DFT results

With RPBE, we obtain for tetragonal Al3Nb (space group I4/mmm) (D0_22 structure, under negative hydrostatic pressure) (remark: not checked against measurements) a theoretical strength in hydrostatic tension at the first true-stress peak of 20.5 GPa and a mean linear strain ε_eng at σ_peak of 16 %.